* Hg4SiSe6 (space group Cc, monoclinic), Ge on the Si site, 1 in 4: HSE06 energy of substitution 0.70 eV
* Y2SSe2 (space group Cmcm, orthorhombic), neutral S vacancy, 30-atom cell, from the pure elements: optPBE-vdW (remark: doubtful: it includes the strain energy of another functional's geometry) E_f 4.57 eV
* La3Si2N3O4 (space group I-4m2, tetragonal), neutral N vacancy (site 1 of 2), 48-atom cell: PBEsol calculated E_LUMO − E_HOMO 0.000 eV
* CuGaOS (space group P2_1/c, monoclinic): r2SCAN+rVV10 E_form -1.10 eV/atom
* Sn2Ge2S3Se5 (space group P3m1), neutral Ge vacancy (next to 6 Se), 36-atom cell: r²SCAN calculated E_LUMO − E_HOMO 0.000 eV
* YAsSe (space group Pnma, orthorhombic), (010) facet, 7.7 Å film: HSE06 (remark: doubtful: it includes the strain energy of another functional's geometry) surface energy per unit area 0.86 J/m^2
* La2Cu4ZnSi3 (space group C222): HISS average DOS within approximately ±0.4 eV of the Fermi level 0.318 states/eV per atom
* Au5In (space group R32, rhombohedral): SevenNet-l3i5 (machine-learned potential) elastic stiffness coefficient c44 5.29 GPa, highest Γ-point phonon frequency of the simulation cell 118.7 cm-1, isotropic Poisson ratio (VRH) 0.462, polycrystalline longitudinal elastic wave velocity v_l 2.827 km/s, transverse sound velocity v_t of the polycrystalline aggregate 0.754 km/s, elastic-constant Debye temperature T_D 96.39 K
* FrLiWO4 (space group I-4), Zn substituting for Li, 1 in 4: BEEF-vdW calculated max. energy gap near E_F 4.188 eV, calculated E_LUMO − E_HOMO 0.000 eV
* Mn2HfSnO6 (space group R3, rhombohedral), Ga on the Mn site (6-fold site), 1 in 8: HSE06 (remark: doubtful: the moment doesn't fit the electron count, so bands are partly filled on this k-mesh) calculated max. energy gap near E_F 3.081 eV, calculated E_LUMO − E_HOMO 0.000 eV, total spin moment per cell 4.25 Bohr magnetons, largest atomic spin magnetic moment 4.556 Bohr magnetons
* SrPdBi2O6 (space group R3, rhombohedral), Na on the Sr site, 1 in 4: MVS total spin moment per cell 0.994 Bohr magnetons, largest atomic spin magnetic moment 0.163 Bohr magnetons
* BaAsF (space group C2/m), (010) surface, 8.9 Å film: vdW-DF3-opt1 CBM depth below vacuum 2.40 eV
* MgMn2Rh3 (space group P4/mmm), (101) surface, 11.4 Å film: r2SCAN+rVV10 calculated bandgap 0.00 eV
* In2Ga6As5Sb3 (space group P3m1, trigonal), S on the As site (site 3 of 5), 1 in 15: r²SCAN length of lattice vector a 4.208 Å, lattice parameter c 27.72 Å, average bond length at the dopant site (4 nearest neighbors) 2.533 Å, change in average atomic volume 0.369 %
* Ti3In3Al2 (space group P-62m, hexagonal), (10-10) facet, 19.2 Å film: PBEsol average DOS within approximately ±0.2 eV of the Fermi level 0.723 states/eV per atom
* Cr4MoWS4Se8 (space group Cm, monoclinic): rVV10 (remark: doubtful) mean Mo–neighbor distance (6 nearest neighbors) 2.447 Å, mean W–neighbor distance (6 nearest neighbors) 2.443 Å